First-principles data

Compound, Case, Functional, Remark, Quadrupole coupling C_Q of ¹⁷O [MHz], Field-gradient asymmetry η
"amorphous mixed oxide of indium, gallium and zinc in the atomic proportions 4:2:3", "O atom (bonded to 2 In and 1 Zn; 1.69 Å from the defect) at interstitial H (charge +1; as a hydroxyl; nearest metals Zn at 2.4 Å, In at 2.5 Å, Zn at 2.6 Å, In at 2.7 Å and Ga at 3.0 Å)", r2SCAN, "such values missed their lab check; a learned potential made the glass; the sign means little, as η is near 1", -3.01, 0.97
amorphous In-Zn oxide (In:Zn = 1:2), "O atom (bonded to 1 In and 3 Zn; 2.93 Å from the defect) at an O vacancy (charge +2; the missing O was bonded to 1 In and 3 Zn; nearest metals In at 2.3 Å, Zn at 2.4 Å, Zn at 2.5 Å, Zn at 2.7 Å and Zn at 3.3 Å)", r2SCAN, such values missed their lab check; a learned potential made the glass, -2.03, 0.73
low-density amorphous InGaZnO4 (4.75 g/cm³), "O atom (bonded to 3 In and 1 Zn; 3.19 Å from the defect) at interstitial H (charge +1; as a hydroxyl; nearest metals In at 2.8 Å, In at 2.8 Å, Ga at 2.8 Å, In at 2.9 Å and Ga at 2.9 Å)", r2SCAN, such values missed their lab check; a learned potential made the glass, 2.48, 0.59
"amorphous mixed oxide of indium, gallium and zinc in the atomic proportions 2:2:1", "O atom (bonded to 1 Ga and 2 Zn at 1.88 to 2.03 Å), pristine structure from quench run 1", r2SCAN, such values missed their lab check; a learned potential made the glass, -3.24, 0.61